Simulation summary

crystal  symmetry  case  functional  ionization potential [eV]
CsLaNF  R3m  (11-20) surface, 5.8 Å film  PBE0@PBE  2.90